crystal & theory & computed minimum direct band gap [eV] & measured \\
\hline
rutile (titanium dioxide) & HSE06 & 3.39 & smallest direct gap = 3.2 eV (rutile) \\